Computed values

LaCl₃⁻ + CO channel of dissociative attachment to LaCl₃(CO) in the gas phase
functional: B2GP-PLYP-D3(BJ)//ωB97X-D3(BJ)
remark: not checked against measurements
thermochemical threshold energy at 0 K: -0.93 eV

gas-phase dissociative ionization e⁻ + Zr(NHtBu)(OMe)3 → Zr(OMe)3⁺ + NHtBu + 2 e⁻
functional: ωB97M-V//ωB97X-D3(BJ)
remark: not checked against measurements
thermochemical threshold energy at 0 K: 9.89 eV